DFT results

According to r2SCAN meta-GGA, Fe5Pt3Pd2 (P4/mmm) has a frequency of the lowest Γ-point optical mode (negative values denote imaginary frequencies) of 43.03 1/cm. At the DFT (PBEsol) level, Nb$_5$Mo$_4$Cu (P4/mmm) shows a frequency of the lowest Γ-point optical mode (negative values denote imaginary frequencies) of 52.41 1/cm. According to SevenNet-l3i5 (machine-learned potential), MgLaNi$_2$As$_2$ (P$\bar{3}$m1) has a frequency of the lowest Γ-point optical mode (negative values denote imaginary frequencies) of 88.99 1/cm. At the MACE-MPA-0 (machine-learned potential) level, BaPt$_2$Zn$_2$ (I4/mmm) shows a frequency of the lowest Γ-point optical mode (negative values denote imaginary frequencies) of 60.31 1/cm. At the DFT (PBEsol) level, LaHf$_2$Ir$_2$ (I4/mmm) shows a frequency of the lowest Γ-point optical mode (negative values denote imaginary frequencies) of 77.72 1/cm. At the DFT (PBEsol) level, SrPt4Ga2 (P42/mnm) shows a frequency of the lowest Γ-point optical mode (negative values denote imaginary frequencies) of 75.25 1/cm. At the rVV10 level, HfSnPtSe6 (Cm) shows a frequency of the lowest Γ-point optical mode (negative values denote imaginary frequencies) of 34.76 1/cm. According to DFT (PBEsol), Hf$_4$InGaN$_2$ (P$\bar{6}$m2) has a frequency of the lowest Γ-point optical mode (negative values denote imaginary frequencies) of 54.39 1/cm.